protolytic ligand substitution of ZrCl₄(g) with (CH₃)₃CNH₂(g) that produces Zr((CH₃)₃CNH)Cl₃(g) and releases HCl(g); transition-state theory with Eckart tunneling on ωB97M-V//ωB97X-D3(BJ) (remark: this method missed its lab check on rates); log₁₀ reaction probability per collision (100 °C, high-pressure limit) -11.8; log₁₀ reaction probability per collision (200 °C, high-pressure limit) -10.3; log₁₀ reaction probability per collision (300 °C, high-pressure limit) -9.3; log₁₀ reaction probability per collision (400 °C, high-pressure limit) -8.6
vitreous GeSe₂, reaction Ge-Se + HCl → Ge-Cl + H-Se of one molecule with one Ge-Se bond, at the top of the reaction barrier for one typical 2.35 Å bond, first shell of attacked Ge: 4 Se, of departing Se: 2 Ge, starting angle at Se 107°; r2SCAN+rVV10 (remark: a learned potential made the glass; the highest of 2 saddles); imaginary frequency (rest of the glass fixed) 380 cm^-1; separation between the Ge under attack and the departing Se 2.52 Å; internuclear distance r between the attacked germanium and the chlorine of the attacking molecule 3.01 Å; distance between the Cl of the molecule and the transferred H 2.03 Å; distance between the leaving-group selenium and the transferring hydrogen 1.53 Å
a Si vacancy near the interface of nitrided SiO2 on Si(110), 2.7 Å into the Si from interface 1, at a site bonded to 4 Si; hybrid DFT (HSE06) (remark: one site in one model; its rebonding leaves an atom further out short of a bond; this method missed its lab check); a_iso (29Si, atom with the most spin, q = +1) -261.7 MHz
wurtzite GaN, Zn_Ga center; DD-RSH-CAM; nearest-neighbor Zn-N distance (charge state +1) 1.93 Å; off-center distance of the Zn dopant, charge state +1 0.17 Å
α-quartz SiO2 [P3221], C on Si's site next to Hf on Si's site, charge +1, spin 1/2, about C1 symmetry, nucleus: Si with 4 O at 1.59 to 1.68 Å, 1.68 Å from the atom with the most spin; hybrid DFT (HSE06) (remark: the isotropic part lacks core polarization); smallest-magnitude principal value of the ²⁹Si hyperfine tensor 35.8 MHz; ²⁹Si A-tensor principal component of second-largest magnitude 38.3 MHz; ²⁹Si A-tensor eigenvalue of greatest magnitude 38.9 MHz
vitreous Hf₂Si₂O₅N₂, reaction Si-O + NH3 → Si-NH2 + H-O of one molecule with one Si-O bond, for one 1.65 Å bond taken as typical, between an attacked Si with 2 O and 2 N nearest neighbours and a leaving O with 1 Si and 2 Hf at 85° and 133° to the bond; r2SCAN on r2SCAN+rVV10 geometries (remark: not checked against measurements; a learned potential made the glass; other bonds change too; the search is unsure in glasses with a metal; includes a lasting rearrangement of the glass); energy of the pre-reaction complex relative to the gas-phase molecule and the bare glass 1.27 eV
amorphous InGaZnO4 with 6.9 OH per nm², band of the bend of OH bonded to Al and Zn (mixed with the bend of OH bonded to two Zn; the higher in wavenumber of 2 such; one mode per cell) at the reacting site after the step O-AlCl2* + H2O → O-AlCl(OH)* + HCl (earlier: AlCl3 monomer binds at O-H and loses Cl as HCl), 1.2 nm² cell; r2SCAN+rVV10 (remark: one small patch, and a learned potential made the glass; noisy force constants; the product may have lower forms); weight of the assigned motion in the band 52 %
tetragonal perovskite BaTiO₃, Cd_Ba center; hybrid DFT (HSE06) (remark: the perfect host is probably unstable at 0 K; the carriers may be the host's own; a charge may not be stable); highest thermodynamically stable charge state 2 e
(100)-oriented β-ZrF₄ surface, reaction Zr(PEt3)* + 4 F* → Zr vacancy + ZrF4(PEt3)(g) at a top Zr atom (originally bonded to 6 F), A = 1.54 nm² per surface cell; r2SCAN+rVV10 (remark: not checked against measurements); ΔE_des of the etch product 4.36 eV
amorphous Ga2O3, O atom (bonded to 2 Ga; 3.79 Å from the defect) at interstitial H (charge +1; as a hydroxyl; nearest metals Ga at 2.4 Å, Ga at 2.7 Å, Ga at 3.1 Å, Ga at 3.3 Å and Ga at 3.3 Å); LAK on r2SCAN geometries (remark: such values missed their lab check; a learned potential made the glass); electric quadrupole coupling constant C_Q of the O-17 nucleus -5.70 MHz
amorphous oxide of In and Zn in the atomic ratio 1:2, H atom (neighbours Zn at 1.67 Å (which has 4 O), Zn at 1.96 Å (4 O), In at 1.96 Å (6 O); nearest O at 2.34 and 2.43 Å) at interstitial H (charge -1; as H on metal; nearest metals Zn at 1.7 Å, Zn at 2.0 Å, In at 2.0 Å, In at 2.8 Å and Zn at 3.3 Å); LAK on r2SCAN geometries (remark: such values missed their lab check, which had only other elements; a learned potential made the glass; it may ionize in a larger cell; usually not the lowest form at this charge); nuclear quadrupole coupling constant C_Q of ²H 0.046 MHz; asymmetry ηQ of the quadrupole coupling tensor 0.79
3C-SiC [F-43m, no. 216], In_C center, defect charge +1, spin moment 2 μB, concentration 1·10²⁰ cm⁻³, neglecting scattering by free electrons and holes; HSE06 (partly with r2SCAN force constants) + T-matrix and Boltzmann transport (remark: the same calculation in r2SCAN missed its lab check on dopants that give free carriers; the defect's scattering is probably a little low; leaves out scattering by the defect's spin or reorientation; rough, as its electronic state depends on the k-points); mean phonon-defect scattering rate τ⁻¹ at 2 THz from the force-constant perturbation VK alone 1.1 ns⁻¹; mean phonon-defect scattering rate τ⁻¹ at 3 THz from the force-constant perturbation VK alone 8.2 ns⁻¹; mean phonon-defect scattering rate τ⁻¹ at 4 THz from the force-constant perturbation VK alone 54 ns⁻¹; mean phonon-defect scattering rate τ⁻¹ at 6 THz from the force-constant perturbation VK alone 350 ns⁻¹; mean phonon-defect scattering rate τ⁻¹ at 8 THz from the force-constant perturbation VK alone 230 ns⁻¹; mean phonon-defect scattering rate τ⁻¹ at 12 THz from the force-constant perturbation VK alone 150 ns⁻¹
a-Si₃N₄ surface model with 4.3 NH₂ sites and 4.3 NH sites per nm², etch step (*N)Si(OH)3 + H2O(g) → *NH + Si(OH)4(g) (H2O breaking the last Si-N back bond, with a neighbouring group of the surface as the proton's relay; once the site has reacted with 2 H2O), Si site with initial Si-O bond lengths of 1.62, 1.64 and 1.64 Å and Si-N of 1.75 Å, cleavage of the 1.75 Å bond, 1.16 nm² surface cell; rev-vdW-DF2//r2SCAN+rVV10 (remark: not checked against measurements; one patch of a glass that a learned potential made; one site of one small amorphous model; the surface is metastable, as it has a lower form); energy of adsorption before reaction (negative = favourable) -0.55 eV
reaction of aqueous HF₂⁻ with SiH(SiH₃)₂-Cl (a cluster model of Si after halogen etching) that breaks the Si-Cl bond, extra explicit waters: 3, etchant: 1 M, mechanism: associative; r2SCAN-D4/SMD//B3LYP-D4 (remark: this method missed its lab check; no saddle was found, so a constrained structure stands in for it); Gibbs free energy change ΔG on going from the separated reactants to the second TS (Si–Cl scission) at 25 °C -3.4 kJ/mol
reaction Rh(CH2CHCHCH2)(Cp)* → Rh(CH2CHCHCH)(Cp)* + H* on Rh(111) precovered with 1.9 (Cp) per nm², lateral cell area: 1.57 nm²; r2SCAN+rVV10//rev-vdW-DF2 (remark: the same calculation in rev-vdW-DF2 missed its lab check on clean surfaces' barriers; the slab's lower magnetic state isn't used); ETS relative to the gas-phase reactant -1.52 eV
reaction Si2H6* + Cl* → SiH3SiH2* + HCl* on Ni-terminated δ-Ni2Si(100) (axes b < a < c) precovered with 5.7 Cl per nm², lateral cell area: 1.05 nm²; r2SCAN+rVV10//rev-vdW-DF2 (remark: the same calculation in rev-vdW-DF2 missed its lab check on clean surfaces' barriers; an adsorbed state may be short-lived; the layer rearranges into a higher form than its reference, and a lower one may exist; an adsorbate has partly split); ETS − E(separately adsorbed products) 1.89 eV
the aqueous cleavage of the Zr-O bond of Zr(OH)3-OZr(OH)3 (a cluster model of ZrO2) by OH⁻, no further explicit waters, etchant at 1 mol/L, hydrolysis; ωB97M-V/C-PCM//B3LYP-D4 (remark: this method missed its lab check; includes the metal's uptake of water; the metal may hold too few waters; with so few waters the separated reactants lie too high, so the etchant seems too reactive; forms with a further bridge, which can be much lower, were left out); free energy of the pre-reaction complex with respect to the isolated reactants at 25 °C -142.7 kJ/mol; transition-state Gibbs energy with respect to the separated reactants (Zr–O scission, 25 °C) -51.5 kJ/mol; ΔGPC relative to isolated reactants (T = 25 °C) -35.3 kJ/mol
a shorted capacitor of wurtzite AlN (0001) between Ti-ended TiN(111) electrodes, 8 cation planes thick, rock-salt TiN strained to fit the film, abrupt single-domain model, with 1 N added for each outermost cation at its top interface, polarized toward the top interface; LDA on r2SCAN+rVV10 geometries (remark: not checked against measurements; sensitive to spin in the reference capacitor); change in electron barrier height at the top interface relative to the stoichiometric interface 0.64 eV
A-La₂O₃, Bi_La center, charge +2, on the O site with 4 La at 2.37 to 2.45 Å, atom: O with 1 Bi at 2.21 Å and 5 La at 2.65 to 3.25 Å, 2.2 Å from the defect; r2SCAN ΔSCF (remark: such values missed their lab check); ΔEB(O 1s) relative to the same site in the perfect lattice 0.91 eV; O 1s binding energy minus its site-averaged value in the defect-free lattice 0.65 eV; initial-state component of the oxygen 1s XPS chemical shift, referenced to the same crystallographic site in the defect-free host 1.10 eV; final-state term of the O 1s CLS (referenced to the equivalent site in the defect-free bulk) -0.19 eV
amorphous oxide of In and Ga in the atomic ratio 2:1, Ga atom (bonded to 4 O; to 5 O without the defect; 3.93 Å from the defect) at an O vacancy holding two H (charge +2; as one H on metal and a hydroxyl; the missing O was bonded to 2 In and 2 Ga; nearest metals Ga at 1.8 Å, Ga at 1.9 Å, In at 2.7 Å, In at 3.2 Å and Ga at 3.5 Å); DFT (r2SCAN) (remark: such values missed their lab check; a learned potential made the glass; includes a lasting rearrangement of the glass); ⁷¹Ga quadrupole coupling C_Q (eQV_zz/h) 23.7 MHz; asymmetry ηQ of the quadrupole coupling tensor 0.56
bare Cu2O(111), surface O atom (bonded to 3 Cu, and to Al of the adsorbate; 0.4 Å below the adsorbate-free surface's top heavy atom) beside reacted AlMe3 (split into CH3Al (on O), CH3 (on O) and CH3CuO (with CuO from the slab, with no bond to the surface)), coverage 0.81 per nm²; PBEsol ΔSCF on r2SCAN+rVV10 geometries (remark: its lab check passed, but had no case like this; another termination may be more stable; the surface is metastable, as it has a lower form; includes a rearrangement of the slab; other products may be lower); O 1s core-level binding energy (CLBE, from the surface's pre-adsorption vacuum level, aligned to one measured peak) 535.94 eV; ΔBE(O 1s) vs. the substrate peak -0.07 eV
Si [Fd-3m, no. 227], niobium on the silicon site at the undissociated 60° dislocation, Burgers vector 1/2⟨110⟩, line along ⟨110⟩, glide plane (111), core structure: glide set, with a 5/7 ring and its core atoms paired along the line, one defect per 15.4 Å of line; DFT (r2SCAN); shortest bond length of Nb at the dislocation core in the +1 charge state 2.49 Å; net atomic charge of Nb at the dislocation core from Löwdin population analysis, charge state +1 0.38 e; distance from the dislocation core center to the most stable site, q = +1 1.6 Å; excess Voronoi volume, in the undecorated dislocation core, of the lowest-energy site for defect charge +1 2.6 %
reaction Co(EtCp)2* → Co(EtCp)* + (EtCp)* on Co/Si-terminated CoSi2(110); RPBE//rev-vdW-DF2 (remark: DFT didn't follow the whole path); activation energy (Ea) relative to the adsorbed reactant state 2.34 eV; ETS relative to the gas-phase reactant 1.87 eV
C-type yttrium oxide, Mn substitutional on Y, at the Y site with 6 O neighbors (average distance 2.28 Å), spin moment 3 μB in the +1 charge state and 4 μB in the 0 charge state; DFT (r2SCAN) (remark: such barriers missed their lab check, and real ones can be far lower); nonradiative electron capture barrier in the Marcus approximation, charge state +1 before capture 0.33 eV